DFT results

| Compound | Space group | Case | Method | Remark | Work function [eV] |
|---|---|---|---|---|---|
| HfTiZnGa | I-4m2, #119 | (100) face, slab thickness = 6.2 Å | LDA | - | 4.1 |
| Zr4BTe4 | C2/m, #12 | (010) face, slab thickness = 7.5 Å | GGA-PBEsol | - | 4.1 |
| Cr2Mn | - | (0001) film, about 12 Å thick ({111} on the underlying cubic axes) | HSE | - | 4.1 |
| Y2PdAs2 | P6_3mc, #186 | (10-10) face, slab thickness = 11.0 Å | GGA-PBEsol | - | 3.5 |
| Cu2Sn3 | P63/mmc | (0001) surface, 6.3 Å film | r2SCAN+rVV10 | - | 4.2 |
| BaRhCu2 | R-3m, #166 | (11-20) face, slab thickness = 6.4 Å | r2SCAN+SOC | - | 3.2 |
| TiCl3 | C2/c | sheet, 1 layer | LDA | doubtful | 5.1 |
| Mn2As | - | (110) film, about 8 Å thick, with Cu for the outermost Mn | r²SCAN | doubtful | 4.1 |
| Sc4RuZn | P4/mmm | (110) surface, 9.1 Å film | optB88-vdW | - | 3.0 |
| Y3Pd2Zn | P-3m1, #164 | (10-10) face, slab thickness = 12.8 Å | AM05 | - | 2.4 |
| Y2Sc3 | I4/mmm, #139 | (110) face, slab thickness = 9.5 Å | AM05 | - | 2.1 |
| PuPd2Si2 | I4/mmm | (100) surface, 6.1 Å film | GGA-PBEsol | not the ground state | 4.0 |
| Ba3O2 | I4_1md, #109 | (110) face, slab thickness = 5.5 Å | HSE | - | 2.4 |
| Au3Sb2 | Ibam, #72 | (010) face, slab thickness = 17.0 Å | GGA-PBEsol | - | 4.5 |
| PdPt2NiGe2 | P3m1 | (11-20) surface, 4.0 Å film | HSE | - | 4.9 |
| Nb3Se2 | I4/mmm, #139 | 2D slab, 1L | TM | - | 3.9 |
| MoAs2 (molybdenum diarsenide) | C2/m, #12 | (010) face, slab thickness = 6.6 Å | GGA-PBEsol | - | 4.6 |
| Sc3BC3 | P4/mmm, #123 | (110) face, slab thickness = 11.7 Å | r2SCAN+rVV10 | - | 3.8 |
| U2BiN2 | I4/mmm, #139 | (101) face, slab thickness = 11.0 Å | LDA | - | 2.7 |
| Sr2PdGe2 | C2/m, #12 | (010) face, slab thickness = 8.8 Å | HSE | - | 2.9 |
| YCo2In | Pmma, #51 | (001) face, slab thickness = 21.2 Å | GGA-PBEsol | - | 4.0 |
| Fe6SiGe2 | P-62m, #189 | (10-10) face, slab thickness = 16.7 Å | GGA-PBEsol | - | 4.7 |
| Mo2Zn | P-3m1, #164 | (10-10) face, slab thickness = 15.3 Å | LDA | - | 4.4 |
| Ta4Rh | I4/m, #87 | (110) face, slab thickness = 10.1 Å | r²SCAN | - | 4.0 |
| NbAu2 | P6/mmm, #191 | (10-10) face, slab thickness = 4.0 Å | r2SCAN+SOC | - | 5.4 |
| Ti3Au5 | P4/mmm | (110) surface, 9.6 Å film | r²SCAN | doubtful | 4.6 |
| Tc2P3 | C2/m, #12 | (100) face, slab thickness = 15.3 Å | r²SCAN | - | 5.2 |
| Sc2C | P-3m1 | (11-20) surface, 11.5 Å film | HSE | - | 3.0 |
| ordered YAs0.2Sb0.8 | I4/mmm, #139 | (100) face, slab thickness = 8.6 Å | GGA-PBEsol | - | 3.9 |
| IrSn4 | Ccce | (010) surface, 23.0 Å film | HISS | - | 4.6 |
| Pd2In3 | P4/mbm | (100) surface, 7.3 Å film | r²SCAN | - | 4.5 |
| Hf5Ga | Cmmm, #65 | (010) face, slab thickness = 6.5 Å | r2SCAN+SOC | - | 4.0 |